First-principles data

Within PBEsol+D3(BJ), Cd on the In site (site 1 of 3) in monoclinic Ga2In3P5 (Cm) (on 1 of 9 sublattice sites) is found to have a calculated widest DOS gap near the Fermi level E_F of 0.876 eV and a calculated energy of the lowest unoccupied state relative to the highest occupied state of 0.000 eV.

rhombohedral AlGa7As7Sb (R3m) was studied in HSE06, where its calculated widest DOS gap near the Fermi level E_F equals 0.522 eV and its calculated energy of the lowest unoccupied state relative to the highest occupied state equals 0.522 eV.